Computed values

crystal  case  functional  remark  principal ¹⁹⁷Au hyperfine value (smallest in size) [MHz]  principal ¹⁹⁷Au hyperfine value (middle in size) [MHz]  principal ¹⁹⁷Au hyperfine value (largest in size) [MHz]  core-polarization part of the isotropic ¹⁹⁷Au hyperfine coupling [MHz]
tetragonal germanium dioxide  gold-on-germanium substitution, charge -1, spin 1, about D2h symmetry, nucleus: Au with 6 O at 2.07 to 2.08 Å, part of the defect and with the most spin  HSE06  transition-metal guests' couplings missed their lab check; the orbital term is left out, and may be large  -138  -140  -146  -96.5